Computed values

[r2SCAN-L] Pd5Zr3 [P4/mmm, #123], under uniaxial strain of +0.75% in the [110] direction: D(E) averaged from about 0.2 eV below to about 0.2 eV above EF = 0.554 states/eV per atom